First-principles data

Within the study of a defect (r²SCAN, against HSE06's band edges), zinc incorporated on the yttrium sublattice in Ti$_3$Y$_2$O$_9$ (Pnma, No. 62) is found to have an E$_f$(defect) at E$_F$ = (E$_V$ + E$_C$)/2 for the most favorable chemical potentials of 0.80 eV.
Within QSGW with the vertex, Bi$_2$BaO$_4$ (C2/m, No. 12) is found to have a QP energy gap at the vertex-corrected QSGW level of 4.82 eV and a vertex-corrected QSGW direct band gap of 4.84 eV.
Within r2SCAN meta-GGA, LaMgSi (I4/mmm) is found to have a calculated density of 4.25 g cm⁻³, a decomposition energy (negative if stable) of 24 meV per atom, a cohesive energy of 4.02 eV/atom and a density of states at the Fermi level of 0.41 per eV per atom.
Within r²SCAN+rVV10, the (311) facet of fcc Ca (Fm$\bar{3}$m, No. 225) is found to have an E$_{vac}$ − E$_F$ of 2.85 eV. In the lab, Ca (Fm-3m) shows a work function of 2.76 eV (mean of literature values).
Within the study of a defect (r²SCAN, against HSE06's band edges), bismuth incorporated on the tin sublattice in SnIn$_2$ZnP$_4$ (I$\bar{4}$2m, No. 121) is found to have an E$_f$(defect) at E$_F$ = (E$_V$ + E$_C$)/2 for the most favorable chemical potentials of 1.46 eV.
Within r2SCAN meta-GGA, the (02$\bar{2}$1) facet of ZrMnO$_3$ (R3c, No. 161) is found to have a surface energy of 1.55 J/m^2.
A (110) slab of LiNiSbO₄ (Imma, #74) (slab: large) was studied in the study of adsorption in HSE06 (starting from r²SCAN's structures), where its HSE06 adsorption energy of OH equals 0.73 eV.
Within RPBE, the (110) facet of ordered Ta$_{0.5}$Nb$_{0.5}$ (Pm$\bar{3}$m, No. 221) is found to have an E$_{ads}$(H) from RPBE of -0.871 eV.
The (213) facet of SnHfRh$_2$ (I4/mmm, No. 139) was studied in r2SCAN meta-GGA, where its surface energy equals 1.69 J/m^2.
Within HSE06 hybrid DFT, pyrite-type ZnSe2 (Pa-3) is found to have a theoretical E$_g$ (direct) of 2.01 eV, a calculated density of 5.89 g cm⁻³ and a decomposition energy (negative if stable) of 137 meV per atom.
Interstitial He in Zr7O8N4 (P1) was studied in r2SCAN meta-GGA (remark: in a cell of 19 atoms), where its He–host binding energy for a single guest atom equals -1.17 eV and its ΔV on adding one He atom equals 2.3 Å3.
Ca$_3$Na$_2$Cl$_8$ (R$\bar{3}$m, No. 166) was studied in r2SCAN meta-GGA, where its volume equals 28.3 Å3/atom.
Within r²SCAN+rVV10, CoSbSe (P2/m) is found to have a calculated density of 7.71 g cm⁻³, a decomposition energy (negative if stable) of 123 meV per atom, a cohesive energy of 3.70 eV/atom and a density of states at the Fermi level of 0.44 per eV per atom. Measurements on CoSbSe (marcasite type, Pnnm) find a density of 7.68 g/cm³ (298 K, X-ray density).
Within r²SCAN+rVV10, ZrMgN$_2$ (I4$_1$/amd, No. 141) is found to have a volume of 11.4 Å3/atom.
Within r2SCAN meta-GGA, Cu$_2$SiO$_4$ (I4$_1$/amd, No. 141) is found to have a ΔH$_f$ of -1.66 eV/atom.
The (01$\bar{1}$1) facet of hexagonal La$_2$O$_3$ was studied in band alignment (HSE06, as a correction to r²SCAN), where its barrier height for electron injection from GaN (HSE06) equals 2.56 eV, its E$_v$(GaN) − E$_v$ at the HSE06 level equals -0.48 eV and its minimum carrier injection barrier from GaN at the lowest-energy surface in HSE06 equals -0.48 eV.